Calculated properties

[r2SCAN] Al7P3As4 [R3m]: mass per unit volume = 3.156 g/cm^3, average nearest-neighbor distance = 2.407 Å, length of lattice vector a = 3.954 Å, avg. NN distance at the Al site (4 neighbors) = 2.422 Å
[HSE06] AuAlSiSe4 [I-4]: mass per unit volume = 5.542 g/cm^3, average nearest-neighbor distance = 2.356 Å, length of lattice vector a = 5.699 Å, lattice constant c = 10.48 Å, avg. NN distance at the Au site (4 neighbors) = 2.618 Å
[r2SCAN] ordered Nb2.5Ta0.5Ir [P-4m2]: mass per unit volume = 12.53 g/cm^3, average nearest-neighbor distance = 2.646 Å, length of lattice vector a = 5.140 Å, lattice constant c = 5.166 Å, avg. NN distance at the Nb site (14 neighbors) = 2.992 Å
[r2SCAN] ZrGeSiN4 [Imma]: mass per unit volume = 5.489 g/cm^3, average nearest-neighbor distance = 1.886 Å, length of lattice vector a = 5.950 Å, lattice parameter b = 5.970 Å, lattice constant c = 8.449 Å, avg. NN distance at the Zr site (6 neighbors) = 2.155 Å
[r2SCAN] SrHgIn2Ge [I4mm]: mass per unit volume = 7.377 g/cm^3, average nearest-neighbor distance = 2.913 Å, length of lattice vector a = 4.764 Å, lattice constant c = 11.71 Å, avg. NN distance at the Hg site (5 neighbors) = 2.842 Å
[r2SCAN] Hf4PbGeAs6 [I-42m]: mass per unit volume = 10.11 g/cm^3, average nearest-neighbor distance = 2.755 Å, length of lattice vector a = 5.380 Å, lattice constant c = 16.39 Å, mean bond length at the Ge site for 8-fold coordination = 2.804 Å, mean bond length at the Pb site for 8-fold coordination = 2.853 Å
[PBEsol] Co5Al4Sn [P4/mmm]: mass per unit volume = 7.248 g/cm^3, average nearest-neighbor distance = 2.476 Å, length of lattice vector a = 2.840 Å, lattice constant c = 14.81 Å, avg. NN distance at the Sn site (8 neighbors) = 2.656 Å
[r2SCAN] Ca2LaTaO6 [C2/m]: mass per unit volume = 5.764 g/cm^3, average nearest-neighbor distance = 2.102 Å, length of lattice vector a = 9.951 Å, lattice parameter b = 5.896 Å, lattice constant c = 5.799 Å, conventional unit-cell parameter β = 122.9 deg
[r2SCAN] CdBeSe2 [I-42d]: mass per unit volume = 5.218 g/cm^3, average nearest-neighbor distance = 2.353 Å, length of lattice vector a = 5.735 Å, lattice constant c = 10.81 Å, avg. NN distance at the Cd site (4 neighbors) = 2.650 Å
[HSE06] KO [P4_2/mnm]: mass per unit volume = 2.107 g/cm^3, average nearest-neighbor distance = 2.040 Å, lattice constant c = 4.932 Å, avg. NN distance at the K site (4 neighbors) = 2.615 Å; vs experiment: KO (Cmce): density 2.4 g/cm³
[HSE06+D3] GeF4 [I-43m]: mass per unit volume = 3.006 g/cm^3, average nearest-neighbor distance = 1.690 Å, shortest F–neighbor distance in the first coordination shell = 1.690 Å, d_max from F to its first coordination shell = 1.690 Å; vs experiment: density 3.148 g/cm³ (solid)
[r2SCAN] AgAl5 [P-62m]: mass per unit volume = 4.090 g/cm^3, average nearest-neighbor distance = 2.829 Å, length of lattice vector a = 4.905 Å, lattice constant c = 4.730 Å, avg. NN distance at the Al site (12 neighbors) = 2.853 Å
[r2SCAN] OsSi2 [P4/mmm]: mass per unit volume = 9.346 g/cm^3, average nearest-neighbor distance = 2.383 Å, length of lattice vector a = 2.893 Å, lattice constant c = 5.230 Å, avg. NN distance at the Os site (8 neighbors) = 2.511 Å; vs experiment: OsSi2 (orthorhombic, Cmce): density 9.66 g/cm³ (X-ray density, X-ray diffraction)
[PBEsol] La2Al3C [Imm2]: mass per unit volume = 4.931 g/cm^3, average nearest-neighbor distance = 2.470 Å, length of lattice vector a = 3.854 Å, lattice parameter b = 9.338 Å, lattice constant c = 6.938 Å, avg. NN distance at the Al site (3 neighbors) = 2.366 Å
[r²SCAN+rVV10] HfZrPtTe6 [Cm]: mass per unit volume = 7.652 g/cm^3, average nearest-neighbor distance = 2.759 Å, length of lattice vector a = 15.37 Å, lattice parameter b = 3.986 Å, lattice constant c = 9.166 Å, conventional unit-cell parameter β = 108.1 deg
[r2SCAN] MgLa2GeO6 [C2/m]: mass per unit volume = 6.663 g/cm^3, average nearest-neighbor distance = 2.012 Å, length of lattice vector a = 9.500 Å, lattice parameter b = 5.476 Å, lattice constant c = 5.528 Å, conventional unit-cell parameter β = 125.3 deg